Calculated properties

Formula & Symmetry & Theory & Result \\
\hline
Cs$_2$Pd$_3$Se$_6$U & Fmmm & r²SCAN+rVV10 & m$_{h}$* along b 2.1 m0; c-axis hole mass m$_{h}$,c 2.8 m0; hole effective mass along a 3.2 m0 \\
Ca3MgSn2 & Ibam & r2SCAN & c-axis hole mass m$_{h}$,c 0.53 m0; hole effective mass along a 0.70 m0; m$_{h}$* along b 13 m0 \\
C$_{14}$H$_{4}$O$_{6}$ & P2$_{1}$/c, #14 & r²SCAN+rVV10 & m$_{h}$* along b 1.9 m0; effective hole mass along a direction tilted 4° from the c axis 3.1 m0; hole effective mass at 4° from the normal to the bc plane 12 m0 \\
Li4MnPdO6 & C2 & r²SCAN+U & m$_{h}$* along b 2.9 m0; hole effective mass perpendicular to the ab plane 3.3 m0; hole effective mass along a 4.8 m0 \\